Simulation summary

Al(C2H5)(EtCp) adsorbed on Al-terminated NiAl(100) was studied in rev-vdW-DF2 (remark: an adsorbate's ring lies on the surface, and has nearly left its metal; some starts fell apart, so it may be short-lived), where its minimum Al(ads)-Al(surf) bond distance equals 2.73 Å, its d(C_ads–Al_surf), shortest equals 2.03 Å, its largest Al-C bond length inside the adsorbate equals 2.04 Å and its longest C–C bond in the adsorbed species equals 1.56 Å.